Calculated properties

monoclinic HfO2, Sn-Cu pair (Sn(Hf)–Cu(i)), charge 0, spin 1/2, about C1 symmetry, nucleus: O with 2 Hf at 2.02 to 2.10 Å and 1 Sn at 2.15 Å, 2.15 Å from the atom with the most spin
functional: DD-PBE0 on HSE06 geometries
remark: this charge is never the stable one
isotropic ¹⁷O hyperfine coupling a: -83.9 MHz
axial ¹⁷O hyperfine coupling b (A∥ = a + 2b): -12.3 MHz
quadrupole coupling eQVzz/h of ¹⁷O: 1.83 MHz
net spin on the atom (in its Voronoi cell): 0.079 electrons